Calculated properties

Within harmonic transition-state theory on r²SCAN+rVV10//rev-vdW-DF2, the surface reaction Ir(CH2CHCH2)2_ads → Ir(CH2CHCH2)_ads + CH2CHCH2_ads over Ir(100) (remark: the same calculation in rev-vdW-DF2 missed its lab check on barriers; close to its periodic image, so may depend on the cell's size; an earlier saddle may be higher) is found to have a log₁₀ of the forward rate constant k_f (s⁻¹) at 200 °C of 10.2, a log₁₀ of the forward rate constant k_f (s⁻¹) at 300 °C of 10.5, a log₁₀ of the forward rate constant k_f (s⁻¹) at 400 °C of 10.8 and a log10 of the reverse rate coefficient in s⁻¹ per surface site at 300 °C, for unit coverages of the reacting species of 8.4.